When the band of the O-H stretch of weakly hydrogen-bonded OH bonded to Si (one mode per cell) at the reacting site before the step O-H* + O-MoCl4* → (O)2MoCl3* + HCl (earlier: MoCl5 binds at O-H and loses Cl as HCl) on amorphous SiO2 with 4.1 OH per nm² (1.5 nm² cell) is calculated with PBEsol (remark: one small patch, and a learned potential made the glass), the mean bond distance of the stretching bonds is 0.979 Å.

We ran r2SCAN+rVV10 on the band of the N-H stretch of hydrogen-bonded NH2 bonded to Hf and Si (the higher in wavenumber of 2 such; one mode per cell) at the reacting site before the step N-HfCl2(NH2)* + NH3 → N-HfCl(NH2)2* + HCl (earlier: HfCl4 binds at N-H and loses Cl as HCl, then NH3 replaces the grafted group's Cl with NH2, releasing HCl) on β-Si3N4(0001) with 6.0 NH2 and 6.0 NH per nm² (1.5 nm² cell) and found that its mean bond distance of the stretching bonds is 1.023 Å, its longitudinal interatomic force constant (Cartesian IFC) of the bond is 37.6 eV/Å² and its d(H···Cl) is 2.29 Å.